monoclinic Nb5Pt6Sn6 in Cm by GGA-PBE → E_form -0.49 eV/atom
monoclinic PbPd2O2 in C2/c, treated as non-magnetic by r²SCAN → mass per unit volume 9.82 g cm⁻³, cohesive energy E_c 3.99 eV/atom, total DOS at the Fermi energy 0.10 per eV per atom
triclinic Fe4O5(OH)3 in P1 by r2SCAN+rVV10 → atomic volume 8.8 A^3/atom
cubic TlHgF3 in Pm-3m, compare: mixture by GGA-PBEsol → V_PBEsol 18.41 A^3/atom, E_f (PBEsol) -1.488 eV/atom